Calculated properties

PET-MAD-S 1.6 (machine-learned potential) gives Ag3AuSe2 (R32) (+2% uniaxial strain along [11-20], other dimensions held) (remark: without LO-TO splitting) a maximum zone-center phonon frequency (no LO-TO splitting) of 200 cm⁻¹.
PET-OMat-S (machine-learned potential) predicts that Cd$_3$Hg$_2$Zn$_2$Te$_7$ (R3m, no. 160) (remark: without LO-TO splitting) has a maximum zone-center phonon frequency (no LO-TO splitting) of 172 cm⁻¹.
SG4 predicts that MgCu$_4$Tl (F$\bar{4}$3m, no. 216) (remark: without LO-TO splitting) has a maximum zone-center phonon frequency (no LO-TO splitting) of 300 cm⁻¹.
PET-OMAD-S (machine-learned potential) predicts that La$_2$PdIrGa$_4$ (Amm2, no. 38) (remark: doubtful: it relaxed to a cell whose proportions differ from the given one's by over 8%; without LO-TO splitting) has a maximum zone-center phonon frequency (no LO-TO splitting) of 196 cm⁻¹.
HSE06+D3(BJ) predicts that Nb$_3$Te$_2$ (I4/mmm, no. 139) (-2% biaxial strain in the (001) plane) (remark: without LO-TO splitting) has a maximum zone-center phonon frequency (no LO-TO splitting) of 289 cm⁻¹.
SevenNet-l3i5 (machine-learned potential) predicts that TiW3 (Immm) (remark: without LO-TO splitting) has a maximum zone-center phonon frequency (no LO-TO splitting) of 207 cm⁻¹.
DFT-r2SCAN predicts that ordered Ga$_{0.25}$Al$_{0.75}$N (R$\bar{3}$m, no. 166) (-1.5% uniaxial strain along [1-100]) (remark: without LO-TO splitting) has a maximum zone-center phonon frequency (no LO-TO splitting) of 848 cm⁻¹.
r2SCAN+D3(BJ) gives Zn$_2$SnGeP$_4$ (I$\bar{4}$, no. 82) (+3.6% shear strain between [100] and [001]) (remark: without LO-TO splitting) a maximum zone-center phonon frequency (no LO-TO splitting) of 382 cm⁻¹.